DFT results

crystal	symmetry	theory	unit cell dimension a [Å]	unit-cell edge length b [Å]	unit-cell edge length c [Å]	theoretical density [g/cm^3]	mean nearest-neighbor separation [Å]	shortest interatomic distance [Å]
Al$_6$CuNi$_5$	Cmmm, No. 65	DFT-PBEsol	4.058	12.18	5.781	6.033	2.475	2.467